Calculated properties

Q: What does r²SCAN give for the V_Si^0 defect in CaZn2Si2O7·H2O [No. 41] (μ_Si at the Si-rich limit)?
A: The change in net magnetisation is 0.0 Bohr magnetons.

Task: estimate the HSE result for the Cu_Ga–Ga_As pair in ZB GaAs (remark: Cu_Ga–Ga_As(+2) can rearrange into a lower defect; Cu_Ga–Ga_As can rearrange into a lower defect).
Answer: spin magnetic moment in the +2 charge state 0 Bohr magnetons

Task: estimate the DD-RSH-CAM result for the V_O defect in BiSrO3 [No. 15] (at (0.18, 0.03, 0.37), Wyckoff 8f) (remark: further charges may be stable).
Answer: (+2/0) thermodynamic transition level above the valence band edge 0.61 eV, (+2/0) thermodynamic transition level below the conduction band edge 1.13 eV, (0/-2) thermodynamic transition level above the valence band edge 1.28 eV and (0/-2) thermodynamic transition level below the conduction band edge 0.46 eV

Task: estimate the r²SCAN with HSE06 band edges result for Sn2BaO3 [No. 15].
Answer: p-type Fermi-level pinning energy relative to the valence band maximum -0.16 eV

Q: What does HSE give for the Vac_Mg defect in VMg2N3 [No. 36]?
A: The (-1/-2) thermodynamic transition level above the valence band edge is 1.04 eV and the (-1/-2) thermodynamic transition level below the conduction band edge is 2.02 eV.

Task: estimate the r²SCAN result for the Ti7AlN8(3 1 1) surface [No. 225] (outermost layer a half layer of N, subsurface 4 Ti and, on the other side, outermost layer a half layer of N, subsurface AlTi3).
Answer: surface energy γ̄ (mean of top and bottom surfaces) 2.44 J/m2 and isotropic part of the mean tensile surface stress 0.9 N/m

Q: What does r²SCAN give for As in dilute solid solution in CrGe [No. 198] (remark: it replaces Ge; with a chemical potential of 0.0 eV for the replaced atom)?
A: The solution energy relative to the elemental solute is -0.18 eV.

Q: What does r²SCAN+rVV10 give for the As2Se2S(10-17) surface [No. 166] (outermost layer Se, subsurface As)?
A: The outward shift δz of outer Se atoms with respect to mid-slab is 0.15 angstrom.